At the optB88-vdW//rev-vdW-DF2 level, the reaction SiI* + H* → HI* + Si* on Si-terminated TiSi(210) (axes b < c < a) (remark: not checked against measurements) shows a surface reaction energy ΔE, each adsorbate in its own cell of 0.94 eV.

According to r²SCAN+rVV10//rev-vdW-DF2, *CH3CO → *CH3C + *O over Mo(111) (remark: not checked against measurements) has a surface reaction energy ΔE, each adsorbate in its own cell of -1.42 eV.

According to r²SCAN+rVV10//rev-vdW-DF2, Ti(NH3)F2* dissociation into TiF2* and NH3* on the N/Ti-terminated TiN(100) surface (remark: this method puts whole depositions too far uphill) has a surface reaction energy ΔE, each adsorbate in its own cell of 0.20 eV.

According to RPBE//rev-vdW-DF2, the reaction SiH2I* → SiHI* + H* on Si-terminated tetragonal WSi2(112) (remark: not checked against measurements) has a surface reaction energy ΔE, each adsorbate in its own cell of -0.33 eV.

At the rev-vdW-DF2 level, the reaction ScBr2* → ScBr* + Br* on Al/Sc-terminated Al3Sc(111) (remark: this method puts whole depositions too far uphill) shows a surface reaction energy ΔE, each adsorbate in its own cell of 0.84 eV.

At the rev-vdW-DF2 level, the dissociation of adsorbed MoBr2 into adsorbed MoBr and Br on Mo/N-terminated β-Mo2N(001) (remark: this method puts whole depositions too far uphill) shows a surface reaction energy ΔE, each adsorbate in its own cell of 0.09 eV.

At the ωB97M-V//r²SCAN+rVV10 level, the reaction O-H* + Ru(cymene)(chd) → O-Ru(chd)(cymene·H)* (Ru(cymene)(chd) = (1,3-cyclohexadiene)(p-cymene)ruthenium) on β-Si3N4(0001) with 6.0 OH and 6.0 NH per nm² (1.50 nm² cell) (remark: not checked against measurements; the slab has a lower form) shows a reaction energy with the products still adsorbed and the surface annealed, referenced to the separated reactants of -0.10 eV.

At the r²SCAN+rVV10//rev-vdW-DF2 level, the reaction SiH2Br* → SiH2* + Br* on Si/Ti-terminated C54-TiSi2(131) (axes a < b < c) (remark: not checked against measurements) shows a surface reaction energy ΔE, each adsorbate in its own cell of -1.05 eV.

At the optB88-vdW//rev-vdW-DF2 level, the reaction Al(C2H5)(EtCp)* → Al(EtCp)* + C2H5* on Al/Co-terminated CoAl(110) (remark: this method puts whole depositions too far uphill; the program warned about an electronic state) shows a surface reaction energy ΔE, each adsorbate in its own cell of 0.19 eV.

At the r²SCAN+rVV10//rev-vdW-DF2 level, Ir(211): cyclo[CH(O)CHCHCHCHCH]* → cyclo[CCHCH(O)CHCHCH]* + H* (remark: not checked against measurements) shows a surface reaction energy ΔE, each adsorbate in its own cell of 0.22 eV.

At the RPBE//rev-vdW-DF2 level, the reaction SiFI3* → SiI3* + F* on Si-terminated PtSi(011) (axes b < a < c) (remark: not checked against measurements; a pose with a barely broken bond is lower) shows a surface reaction energy ΔE, each adsorbate in its own cell of -1.47 eV.

At the optB88-vdW//rev-vdW-DF2 level, the reaction CCHO* + O* → CCO* + OH* on the Ru(10-15) surface (remark: not checked against measurements) shows a surface reaction energy ΔE, each adsorbate in its own cell of 0.51 eV.